Simulation summary

Ir on Al's site in InAl3P4 in P-43m (an ordered alloy) was studied in DD-RSH-CAM (remark: a charge may not be stable), where its lowest stable charge equals -2 e. Within PBEsol ΔSCF on HSE06 geometries, an O atom (bonded to 1 Si at 1.65 Å and 2 Ga at 1.98 to 2.00 Å; 3.0 Å from the defect's centre; 0.6 Å into the amorphous SiO2 from the interface at the Ga face (0001) of GaN) at an N vacancy with added O (charge +1; 1.3 Å into the GaN from the interface at the Ga face (0001) of GaN) in a stack of SiO2 on polar GaN surfaces (remark: atoms' shifts narrowly missed their lab check; one small model of the interface) is found to have a core-level O 1s binding-energy shift (relative to the mean line inside the amorphous SiO2 without the defect) of 0.00 eV, an initial-state part of the O 1s shift (relative to the mean line inside the amorphous SiO2 without the defect) of 1.32 eV and a final-state (screening) part of the O 1s shift (relative to the mean line inside the amorphous SiO2 without the defect) of -1.32 eV. Within RPBE, Sn substituting for Al at the Σ3 (112)[1-10] symmetric tilt grain boundary in CsCl-type RhAl (one solute atom per 0.87 nm²) (remark: not checked against measurements) is found to have a Rice-Wang change in the work of separation per solute atom (negative if embrittling) (solute at its most stable site on either fracture surface) of -1.39 eV. Within harmonic transition-state theory on r2SCAN+rVV10//rev-vdW-DF2, the reaction Rh(acac)(cod)* + O* → Rh(CH3C(O)CHC(CH2)O)(cod)* + OH* on Rh(111) precovered with 7.6 O per nm² (1.57 nm² cell, acac: acetylacetonate, cod: 1,5-cyclooctadiene) (remark: the same calculation in rev-vdW-DF2 missed its lab check on clean surfaces' barriers; the layer rearranges into a higher form than its reference, and a lower one may exist; the layer has a lower arrangement that the search missed; the search may have missed a lower arrangement of the layer; the slab's lower magnetic state isn't used; may be too fast, as any rise to the separated fragments isn't counted) is found to have a log10 of the forward rate constant in s⁻¹ (200 °C, per site at unit coverages) of -0.8, a log10 of the forward rate constant in s⁻¹ (300 °C, per site at unit coverages) of 1.6 and a log10 of the forward rate constant in s⁻¹ (400 °C, per site at unit coverages) of 3.2. the transition state of the gas-phase protolysis Ni(CH2CHCH2)Cp + CH3SH → Ni(CH2CHCH2)(CH3S) + CpH (singlet path) was studied in ωB97X-D3(BJ), where its Ni-C distance (breaking bond) equals 2.20 Å, its Ni-C Mayer bond order (breaking bond) equals 0.65, its H-S distance (breaking bond) equals 1.72 Å, its H-S Mayer bond order (breaking bond) equals 0.41, its Ni-S distance (forming bond) equals 2.19 Å and its Ni-S Mayer bond order (forming bond) equals 0.72. the product complex (PC) for MoH(O)2Br + H2 → MoH2(O)2 + HBr (protolysis, gas phase) (2S+1 = 1) was studied in PBE0-D3(BJ)//ωB97X-D3(BJ) (remark: not checked against measurements), where its enthalpy at 298 K relative to the separated reactants equals 105.1 kJ/mol. Within r2SCAN, a regular O atom near the interface of SiO2 on Si0.75Ge0.25(001) strained to Si (0.2 Å into the Si0.75Ge0.25 from interface 2, total charge +1, reaction: H in a bond of the channel → H on the interface's O) (remark: one path at one site in one model; not checked against measurements) is found to have a reaction energy (final less initial state) of 0.09 eV. Within PBEsol on r2SCAN geometries, Ti on Al's site in ScAl in Pm-3m (remark: not checked against measurements) is found to have a solution energy (against bulk Ti and bulk Al) of 0.62 eV. The etch step CH2F2(g) → CH2F (on 1 O) + F (on 2 Ga), with the surface's O-Ga formed (CH2F2 breaking its C-F bond) on bare β-Ga2O3(010) slab (1.37 nm² surface cell) was studied in HSE06-D3(BJ)//r2SCAN+rVV10 (remark: not checked against measurements; the surface is metastable, as it has a lower form), where its adsorption energy before reaction (negative if bound) equals -0.67 eV and its reaction energy (from the separated reactants to the product) equals -2.29 eV. The S_O–O_i center in low quartz (silicon(IV) oxide) (charge +1, spin 1/2, about C1 symmetry, nucleus: Si with 4 O at 1.58 to 1.69 Å, 2.82 Å from the atom with the most spin) was studied in r2SCAN on HSE06 geometries, where its net spin on the atom (in its Voronoi cell) equals 0.002 electrons. An O atom (neighbours Ga at 2.01 Å (which has 4 O), In at 2.17 Å (5 O), In at 2.19 Å (6 O), In at 2.22 Å (5 O); 1.63 Å from the defect) at an O vacancy (charge +2; the missing O was bonded to 4 In; nearest metals In at 2.1 Å, In at 2.2 Å, In at 2.2 Å, In at 2.2 Å and Ga at 3.4 Å) in amorphous In-Ga-O with In:Ga = 1:1 (broadening of 1 eV, energy axis shifted so the ZnO peak matches experiment) was studied in r2SCAN with half a core hole (remark: such values missed their lab check; a learned potential made the glass), where its onset of the O K-edge absorption (where the cross-section reaches 0.25 Mb) equals 531.94 eV, its centroid of the O K-edge absorption (over 528 to 548 eV) equals 538.43 eV, its peak energy of the O K-edge absorption (1st of 4 peaks) equals 533.7 eV, its peak energy of the O K-edge absorption (2nd of 4 peaks) equals 537.4 eV, its peak energy of the O K-edge absorption (3rd of 4 peaks) equals 540.9 eV and its peak energy of the O K-edge absorption (4th of 4 peaks) equals 546.3 eV. Within RPBE//rev-vdW-DF2, Ti(N(CH3)2)2Cl2 adsorbed on Al-terminated Al3Ti(110) precovered with 17.1 Al per nm² (surface cell area 1.4 nm²) (remark: the same calculation in rev-vdW-DF2 missed its lab check on clean surfaces) is found to have an adsorption energy (negative if bound) of 0.68 eV and a change in adsorption energy from the clean surface (positive if weaker) of 0.84 eV. an O vacancy holding one H in amorphous In-Ga-Zn oxide (In:Ga:Zn = 2:1:1) (mean over sites) was studied in HSE06 (relaxed in HSE06) + transition-state theory with r2SCAN prefactors (remark: a learned potential made the glass; not checked against measurements), where its log10 of the lowest-barrier hop's rate per second (charge +1, H moves among the metals, at 100 °C) equals -9.4, its log10 of the lowest-barrier hop's rate per second (charge +1, H moves among the metals, at 250 °C) equals -2.9 and its log10 of the lowest-barrier hop's rate per second (charge +1, H moves among the metals, at 400 °C) equals 0.7. an orthorhombic (Pca2_1) Hf0.5Zr0.5O2(001) ferroelectric capacitor with Mo(110) electrodes at zero bias (8 cation planes thick, ordered alloy, bcc Mo strained to fit the film, abrupt single-domain model, polarization counted from cubic fluorite, with Ta in place of all the outermost cations and 1/2 O added for each outermost cation at its top interface, polarized toward the top interface) was studied in r2SCAN+rVV10 (remark: not checked against measurements), where its out-of-plane electric field in the film (negative if it opposes the polarization) equals -1.3 MV/cm. Within PBEsol, germanium at the coincidence-lattice interface of ruthenium (0001) with the titanium-terminated (111) face of TiN (one solute per 1.01 nm² of interface, lattice-matched at 16:13 surface cells with a 13.9° twist, mismatch strain of 0.3% and 0.3% taken up by TiN) (remark: the same calculation in r2SCAN missed its lab check; an idealized interface, with no sites tried inside the TiN; the conductor would break within itself first) is found to have a Rice-Wang change in the work of separation per solute atom (negative if embrittling) (solute on the TiN fracture surface) of -0.29 eV. nitrogen atom on iridium (111) at a MeCp precoverage of 1.9 per nm² (surface cell area 1.61 nm²) was studied in RPBE//rev-vdW-DF2 (remark: the same calculation in rev-vdW-DF2 missed its lab check on clean surfaces; the clean surface's cell may differ in width), where its change in adsorption energy from the clean surface (positive if weaker) equals 0.11 eV. The point defect F_C in 3C-carborundum in #216 (charge state +2, 1 unpaired electron, free-carrier scattering neglected) was studied in PBEsol (partly with r2SCAN force constants) + T-matrix and Boltzmann transport (remark: the same calculation in r2SCAN missed its lab check on dopants that give free carriers; the defect's scattering is probably a little low; leaves out scattering by the defect's spin or reorientation; may not be converged in the phonon mesh; from a small supercell, whose images affect the defect strongly; rough, as an atom is too loosely held to be harmonic), where its lattice thermal conductivity at 300 K (1e17 defects/cm³) equals 481 W/(m K), its lattice thermal conductivity at 300 K (1e18 defects/cm³) equals 466 W/(m K), its lattice thermal conductivity at 300 K (1e19 defects/cm³) equals 383 W/(m K) and its lattice thermal conductivity at 300 K (1e20 defects/cm³) equals 184 W/(m K). an O vacancy with added 2 F near the interface of amorphous Al2O3 on amorphous SiO2 (1.7 Å into the amorphous SiO2 from interface 1) was studied in HSE06 (remark: one site in one model), where its net spin moment (charge state +1) equals 1 μB and its largest Hirshfeld spin of one atom, on O (charge state +1) equals 0.69 μB. A surface Co atom (bonded to 9 Co, and to Cl of the adsorbate; level with the adsorbate-free surface's top heavy atom; one of 3 alike) beside the adsorbed product of the step SiCl4 → SiCl3* + Cl* on clean (0001) surface of cobalt (coverage = 1.19/nm2) was studied in PBEsol ΔSCF on r2SCAN+rVV10 geometries (remark: its lab check passed, but had no case like this; its calibration, in a metal, may not carry over; the product may have lower forms; about the mean of a spin-split line), where its core-level Co 2p3/2 binding energy (from the Fermi level, calibrated to one measured line) equals 778.12 eV. Within r2SCAN molecular dynamics, the recoil ejection of SiF3 from the surface of Si(110) with an on-top H monolayer (one per top Si) plus an additional 4.8 HF per nm² (recoil: 5.905 eV to whole SiF3, direction: outward normal, surface attachment: 1 Si-Si bond, depth of group's Si below highest atom: 1.43 Å, cell: 1.25 nm², temperature: 0 K, one trajectory) is found to have a greatest force pulling the SiF3 back of 2.14 eV/Å, a rise of the SiF3 at the greatest force of 1.07 Å, an angle of its flight from the normal (as the SiF3 comes clear) of 51 degrees, a kinetic energy of its lateral motion (as the SiF3 comes clear) of 0.34 eV, a kinetic energy of its rotation and vibration (as the SiF3 comes clear) of 0.22 eV and a kinetic energy of the slab (as the SiF3 comes clear) of 0.69 eV. Within RPBE, Cr migration by the vacancy mechanism in Ta in Im-3m (path: the lowest for long-range travel, on Ta's site, paired with a vacancy of Ta) (remark: the same calculation in PBEsol missed its lab check) is found to have a migration volume (positive if pressure raises the barrier) of 3.6 Å³, a slope of the migration barrier with tensile biaxial strain in the (110) plane (minimum over orientations) of -45 meV/%, a slope of the migration barrier with tensile biaxial strain in the (110) plane (maximum over orientations) of -37 meV/% and a slope of the migration barrier with tensile strain under uniaxial stress along [100] of -10 meV/%. A surface Mo atom (bonded to 10 Mo, and to Cl of the adsorbate; level with the adsorbate-free surface's top heavy atom; one of 2 alike) beside intact adsorbed AlMeCl2 on clean (110) surface of molybdenum (coverage = 0.89/nm2) was studied in r2SCAN ΔSCF on r2SCAN+rVV10 geometries (remark: its lab check passed, but had no case like this; at best metastable, as a reacted form is lower), where its core-level Mo 3d5/2 binding energy (from the Fermi level, calibrated to one measured line) equals 227.75 eV, its core-level Mo 3d5/2 binding-energy shift (relative to the substrate's own line) equals -0.15 eV, its initial-state part of the Mo 3d5/2 shift (relative to the substrate's own line) equals -0.01 eV and its final-state (screening) part of the Mo 3d5/2 shift (relative to the substrate's own line) equals -0.14 eV. aqueous H2O2 with NH3 oxidizing the Ge-Ge bond of the germanium model cluster Ge(GeH3)2(OH)-GeH3 (stepwise oxidation mechanism, with 3 additional explicit waters, etchant as a preformed complex at 1 M) was studied in ωB97M-V/C-PCM//B3LYP-D4 (remark: this method missed its lab check; in ωB97M-V/SMD it lies below a neighboring minimum, so is no barrier from that side), where its Gibbs energy of the first transition state relative to the separated reactants (Ge-O forms and H transfer, 25 °C) equals 41.0 kJ/mol. Within r2SCAN, an O atom (neighbours Zn at 1.96 Å (which has 4 O), In at 2.15 Å (5 O), In at 2.15 Å (4 O), Zn at 2.21 Å (5 O); 2.2 Å from the defect) at an O vacancy (charge +2; the missing O was bonded to 1 In and 3 Zn; nearest metals Zn at 2.0 Å, Zn at 2.1 Å, Zn at 2.5 Å, In at 2.8 Å and In at 2.9 Å) in amorphous In-Zn-O with In:Zn = 1:2 (remark: such values missed their lab check; a learned potential made the glass; includes a lasting rearrangement of the glass) is found to have a quadrupole coupling C_Q of ¹⁷O of 3.19 MHz and a field-gradient asymmetry η of 0.55.